* Mg3GeZn3O7 (space group R3m): PBEsol formation energy -1.86 eV/atom
* Mn2CoZn (space group F-43m): HSE06 (remark: not the ground state) magnetic moment 2.50 μB/atom
* Hg2Cd3Se4Te (space group Imm2), -1% biaxial strain in the (100) plane: r²SCAN lattice constant a 4.471 Å, lattice constant b 4.384 Å, lattice constant c 30.69 Å, density 6.524 g/cm³, mean distance to the nearest neighbour 2.677 Å, shortest distance from Cd to its first shell of neighbours 2.652 Å
* LaY2O4 (space group Cmcm), +0.75% biaxial strain in the (001) plane: HISS calculated band gap 0.00 eV
* CaCuO2 (space group Pmmn): HSE06 largest spin moment on one atom 0.711 μB [measured: CaCuO2 (P4/mmm): ordered moment 0.51 μB (for Cu)]
* CuZnAlSe3 (space group Cm): SG4 bulk modulus 70 GPa
* Mn3Fe3PdNi (space group Cmcm): r²SCAN (remark: doubtful: it includes the strain energy of another functional's geometry) formation energy 0.01 eV/atom
* Cs2HfO3 (space group P2_1/c): r²SCAN volume 25.8 Å³/atom
* Mo2IrNiSi2 (space group F-43m): r²SCAN lattice constant a 11.39 Å, density 8.972 g/cm³, mean distance to the nearest neighbour 2.409 Å, shortest distance from Ir to its first shell of neighbours 2.453 Å, longest distance from Ir to its first shell of neighbours 2.566 Å
* PuCoC2 (space group Amm2): PBEsol magnetic moment 1.19 μB/atom
* Pb4SSe2Te (space group I-4m2): PBEsol calculated band gap 0.00 eV
* VCu6In (space group P4/mmm), on the lattice of VPd6In: optB88-vdW density of states within about 0.2 eV of the Fermi level 0.596 states/eV per atom, spin polarisation near the Fermi level 13.11 %, largest spin moment on one atom 2.043 μB
* Co2Pt (space group C2/m), spins up-up-down-down: PBEsol largest spin moment on one atom 1.426 μB, energy relative to the parallel start 199.7 meV per Co atom, density of states within about 0.4 eV of the Fermi level 1.751 states/eV per atom
* Hf3Al5 (space group Pmmm), on the lattice of Hf3Ga5: PBEsol density of states within about 0.2 eV of the Fermi level 0.490 states/eV per atom
* NbW8 (space group I4/mmm), -3% biaxial strain in the (001) plane: OFR2 density of states within about 0.2 eV of the Fermi level 0.394 states/eV per atom
* Hf2Zr4RuSn2 (space group Amm2): WC density of states within about 0.2 eV of the Fermi level 1.041 states/eV per atom